KHgBr<sub>3</sub> in Pm-3m (with the lattice vectors of TlHgBr<sub>3</sub>) was studied in LDA, where its average DOS within approximately ±0.2 eV of the Fermi level equals 0.172 states/eV per atom. InGa<sub>4</sub>P<sub>2</sub>As<sub>3</sub> in Imm2 was studied in HSE06, where its calculated direct band gap equals 1.402 eV. Sr3Cr2O8 in R-3m (+1.5% uniaxial strain along [0001]) was studied in MACE-MPA-0 (machine-learned potential), where its strain energy equals 1.186 meV per atom and its uniaxial stress σ (positive in tension) equals 1.728 GPa. LaB<sub>6</sub> in Pm-3m (with the lattice vectors of CaB<sub>6</sub>) was studied in r²SCAN, where its mean nearest-neighbour distance equals 1.852 angstrom and its average nearest-neighbor distance at the 24-coordinate La site equals 3.040 angstrom. Within r²SCAN, LaYLu2O6 in P4/mmm is found to have a ρ<sub>calc</sub> of 7.532 g/cm^3, a mean nearest-neighbour distance of 2.268 angstrom, a unit-cell parameter a of 4.204 angstrom, a unit-cell edge length c of 8.405 angstrom and an average nearest-neighbor distance at the 6-coordinate Lu site of 2.102 angstrom. TaCu2In in P4/mmm was studied in PBEsol+SOC, where its average DOS within approximately ±0.2 eV of the Fermi level equals 0.432 states/eV per atom. Within r²SCAN, PrMo<sub>2</sub>Si<sub>2</sub>C in P4/mmm (-1.5% equibiaxial strain in (001)) is found to have a reflectance R at λ = 589 nm of 51.94 %, an index of refraction at 589 nm of 3.171, a k (589 nm) of 2.999, an index of refraction at 193 nm of 1.898 and a k (193 nm) of 2.369. Within SevenNet-0 (machine-learned potential), NiGeO<sub>3</sub> in R-3 is found to have a bulk modulus K of 172 GPa.